Computed values

PET-MAD-S 1.6+D3(BJ) (machine-learned potential) gives Se₄SnTi [P3m1, trigonal] (-1% (0001) biaxial strain) an energy relative to the unstrained cell of 2.175 meV/atom and a mean in-plane stress, positive in tension of -1.466 GPa. PBE+D3(BJ) predicts that HgO [P3221] (-1.5% biaxial strain in the (0001) plane) has an energy relative to the unstrained cell of 1.628 meV/atom and a mean in-plane stress, positive in tension of -0.823 GPa. DFT (r2SCAN) predicts that Ga₂InO₆Sc [R3, rhombohedral] (-0.75% (0001) biaxial strain) has an energy relative to the unstrained cell of 1.620 meV/atom and a mean in-plane stress, positive in tension of -3.077 GPa. PET-MAD-S 1.6 (machine-learned potential) predicts that Ca3PbF8 [Cmmm] (+1.5% biaxial strain in the (001) plane) has an energy relative to the unstrained cell of 2.433 meV/atom and a mean in-plane stress, positive in tension of 1.795 GPa. GFN1-xTB (tight binding) predicts that C₆Si₅Sn [P3m1, trigonal] (+1.5% [0001] uniaxial strain) has an energy relative to the unstrained cell of 3.214 meV/atom and a uniaxial stress, positive in tension of 5.861 GPa. GFN1-xTB (tight binding) gives 2H-WSe2 [P63/mmc] (+2% biaxial strain in the (0001) plane, other dimensions held) an energy relative to the unstrained cell of 9.346 meV/atom and a mean in-plane stress, positive in tension of 3.804 GPa. DFT (PBEsol) predicts that a nanosheet of BiCl₃ (-1.2% in-plane biaxial strain) has an energy relative to the unstrained cell of 1.143 meV/atom and a mean in-plane stress, positive in tension of -0.216 N/m. DFT (LDA) gives BiS₂Tl [R3̄m, rhombohedral] (-3.6% [112̄0] uniaxial strain) an energy relative to the unstrained cell of 6.187 meV/atom and a uniaxial stress, positive in tension of -2.163 GPa. DFT (PBEsol) predicts that MgZn3O4 [Cm] (+2.4% biaxial strain in the (100) plane, other dimensions held) has an energy relative to the unstrained cell of 12.75 meV/atom and a mean in-plane stress, positive in tension of 6.880 GPa. DFT (PBEsol) predicts that ordered Ga₀.₅Al₀.₅P₀.₅As₀.₅ [R3m, rhombohedral] (-1% (112̄0) biaxial strain) has an energy relative to the unstrained cell of 2.288 meV/atom and a mean in-plane stress, positive in tension of -1.653 GPa. PET-OMAD-S (machine-learned potential) predicts that MoN₂Nb [P3̄m1, trigonal] (+2% (112̄0) biaxial strain) has an energy relative to the unstrained cell of 16.98 meV/atom and a mean in-plane stress, positive in tension of 13.11 GPa. PET-OMat-S (machine-learned potential) gives Fe₃RuSi₄ [R3, rhombohedral] (+0.5% (0001) biaxial strain) an energy relative to the unstrained cell of 0.753 meV/atom and a mean in-plane stress, positive in tension of 2.062 GPa. DFT (LDA) predicts that ZrTi2Zn2Sn2 [Fmmm] (-3% biaxial strain in the (010) plane, other dimensions held) has an energy relative to the unstrained cell of 32.75 meV/atom and a mean in-plane stress, positive in tension of -10.85 GPa. vdW-DF-C09 predicts that ordered Ba₀.₅Sr₀.₅Zr₀.₅Ti₀.₅O₃ [Pmm2, orthorhombic] (+0.75% [001] uniaxial strain) has an energy relative to the unstrained cell of 0.453 meV/atom and a uniaxial stress, positive in tension of 1.414 GPa. DFT (r2SCAN) gives α-BeO ((0001)-plane biaxial strain: +1%, cell clamped out of plane) an energy relative to the unstrained cell of 2.415 meV/atom and a mean in-plane stress, positive in tension of 5.546 GPa. CHGNet 0.3.0 (machine-learned potential) predicts that Fe₃Ge₂Mn₃ [P6̄m2, hexagonal] (-3% [0001] uniaxial strain) has an energy relative to the unstrained cell of 3.285 meV/atom and a uniaxial stress, positive in tension of -2.936 GPa. DFT (r2SCAN) predicts that BN [F-43m] (-0.8% biaxial strain in the (001) plane) has an energy relative to the unstrained cell of 2.336 meV/atom and a mean in-plane stress, positive in tension of -7.624 GPa. SevenNet-0 (machine-learned potential) gives NiSi [Pmmn, orthorhombic] ((010)-plane biaxial strain: +3.6%, cell clamped out of plane) (remark: doubtful: it relaxed to a cell whose proportions differ from the given one's by over 8%) an energy relative to the unstrained cell of 34.31 meV/atom and a mean in-plane stress, positive in tension of 11.95 GPa. MACE-MPA-0 (machine-learned potential) gives ordered CoGe₀.₂₅Si₀.₇₅ [R3, rhombohedral] (+1% (0001) biaxial strain) an energy relative to the unstrained cell of 2.917 meV/atom and a mean in-plane stress, positive in tension of 4.116 GPa. CHGNet 0.3.0 (machine-learned potential) gives L12 Co₃Ta [Pm3̄m, cubic] (+0.75% (110) biaxial strain) an energy relative to the unstrained cell of 1.207 meV/atom and a mean in-plane stress, positive in tension of 2.242 GPa. optB88-vdW gives ordered Hf₀.₅Ti₀.₅S₂ [P3̄m1, trigonal] ((0001)-plane biaxial strain: +2%, cell clamped out of plane) an energy relative to the unstrained cell of 8.541 meV/atom and a mean in-plane stress, positive in tension of 3.166 GPa. DFT (LDA) gives ordered In₀.₇₅Ga₀.₂₅Se₀.₇₅S₀.₂₅ [P3m1, trigonal] ((0001)-plane biaxial strain: +3%, cell clamped out of plane) an energy relative to the unstrained cell of 14.17 meV/atom and a mean in-plane stress, positive in tension of 2.672 GPa. revPBE+D3(BJ) gives AgAlSSe [R3m, rhombohedral] (+3% (0001) biaxial strain) an energy relative to the unstrained cell of 7.982 meV/atom and a mean in-plane stress, positive in tension of 1.998 GPa. DFT (PBEsol) gives ordered MnZr₀.₅Ti₀.₅O₃ [R3, rhombohedral] (+3.6% (0001) biaxial strain) (remark: not the ground state; doubtful) an energy relative to the unstrained cell of 26.18 meV/atom. revTPSS gives ordered HgSe₀.₅Te₀.₅ [P4̄m2, tetragonal] (-4.5% strain along [001], no Poisson relaxation) an energy relative to the unstrained cell of 10.50 meV/atom and a uniaxial stress, positive in tension of -2.313 GPa. DFT (PBE) gives ordered InP₀.₅As₀.₅ [I4̄2d, tetragonal] (+1.5% [001] uniaxial strain) an energy relative to the unstrained cell of 0.884 meV/atom and a uniaxial stress, positive in tension of 0.754 GPa. DFT (PBEsol) gives As₂BaCdO₇ [P1̄, triclinic] (+1.5% (001) biaxial strain) an energy relative to the unstrained cell of 2.257 meV/atom and a mean in-plane stress, positive in tension of 1.774 GPa. PET-OMat-S (machine-learned potential) predicts that ordered Al₀.₅Ga₀.₅P [P4̄m2, tetragonal] (-3% (001) biaxial strain) has an energy relative to the unstrained cell of 16.00 meV/atom and a mean in-plane stress, positive in tension of -4.238 GPa. DFT (PBEsol) gives 3C-CSi [F4̄3m, cubic] (-2% (001) biaxial strain) an energy relative to the unstrained cell of 11.66 meV/atom and a mean in-plane stress, positive in tension of -9.215 GPa. MACE-MPA-0 (machine-learned potential) gives α-GeTe [R3m, rhombohedral] ((0001)-plane biaxial strain: -2.4%, cell clamped out of plane) an energy relative to the unstrained cell of 9.865 meV/atom and a mean in-plane stress, positive in tension of -2.390 GPa. PBE+D3(BJ) gives CS₂Ti₂ [I4/mmm, tetragonal] (+0.5% (001) biaxial strain) an energy relative to the unstrained cell of 0.928 meV/atom and a mean in-plane stress, positive in tension of 1.764 GPa. PET-MAD-S 1.6 (machine-learned potential) gives ordered Zr₁.₅Ti₁.₅CN₂ [Cm, monoclinic] (+3% strain along [010], no Poisson relaxation) an energy relative to the unstrained cell of 12.67 meV/atom and a uniaxial stress, positive in tension of 11.92 GPa.